## InGaSeTe in P3m1
PET-OMat-S+D3(BJ) (machine-learned potential) results
bulk modulus: 28 GPa

## zinc metasilicate in C2/m
MACE-MPA-0 (machine-learned potential) results
bulk modulus: 166 GPa
experimental value: ZnSiO3 (ilmenite): bulk modulus = 216 GPa (K' assumed 4, static compression XRD)